First-principles data

Q: What does r2SCAN+D4 give for K2Cd2F4BrCl (I4mm)?
A: The frequency of the lowest Γ-point optical mode (negative values denote imaginary frequencies) is 59.57 cm⁻¹, the average ε_∞ is 2.475, the long-wavelength refractive index n_∞ averaged over polarisation directions is 1.573 and the refractive index difference n_e − n_o is 0.079.